Computed values

chalcopyrite BeGeN<sub>2</sub> (110), slab thickness = 7.4 Å by OFR2 => CBM depth below vacuum 3.91 eV
cubic NbGaF<sub>6</sub> (niobium gallium fluoride) (No. 225), (001) surface, slab thickness = 9.0 Å by HSE06 => CBM depth below vacuum 3.73 eV
monoclinic Cs<sub>2</sub>NaVO<sub>4</sub> (cesium sodium vanadium oxide) (No. 11), (010) surface, slab thickness = 15.3 Å by HSE03+SOC => CBM depth below vacuum 1.23 eV
K2HgSeTe (P21/m), (100) surface, 15.9 Å film by LDA => CBM depth below vacuum 3.09 eV
hexagonal Ba2 Cl2 P1 Tl1 (11-20) (No. 187), slab thickness = 8.9 Å by r²SCAN => CBM depth below vacuum 2.15 eV
CuMnBiSe3 (P21/m), (010) surface, 7.9 Å film by HISS (remark: not the ground state) => CBM depth below vacuum 4.00 eV
Ga5N2PAs2 (R3m), (11-20) surface, 7.3 Å film by HSE06 => CBM depth below vacuum 3.88 eV
monoclinic H1 O1 Se1 Y1 (100) (No. 11), slab thickness = 5.1 Å by HSE06 => CBM depth below vacuum 2.39 eV
tetragonal Br2 Cl4 Cs2 Sn1 (100) (No. 139), slab thickness = 15.0 Å by LDA => CBM depth below vacuum 4.82 eV
tetragonal Cs<sub>2</sub>UO<sub>4</sub> (caesium uranate) (No. 139), (100) surface, slab thickness = 10.9 Å by PBEsol => CBM depth below vacuum 2.37 eV
trigonal Al<sub>2</sub>WO<sub>6</sub> (aluminum tungsten oxide) (No. 162), (11-20) surface, slab thickness = 9.5 Å by sX-LDA => CBM depth below vacuum 5.23 eV
orthorhombic Li-Ca-Bi compound LiCaBi (100) (No. 62), slab thickness = 7.7 Å by r²SCAN => CBM depth below vacuum 2.83 eV
monoclinic LaInO<sub>3</sub> (lanthanum indium oxide) (No. 11), (010) surface, slab thickness = 4.1 Å by r²SCAN => CBM depth below vacuum 2.42 eV
TiS<sub>3</sub> (titanium trisulphide), freestanding sheet by r²SCAN => CBM depth below vacuum 5.04 eV
monoclinic InAl<sub>5</sub>As<sub>6</sub> (indium aluminum arsenide) (No. 5), (100) surface, slab thickness = 18.3 Å by r2SCAN+D4 => CBM depth below vacuum 4.21 eV
rhombohedral SrTiF<sub>6</sub> (strontium fluorotitanate) (No. 166), (11-20) surface, slab thickness = 3.6 Å by PBEsol => CBM depth below vacuum 4.37 eV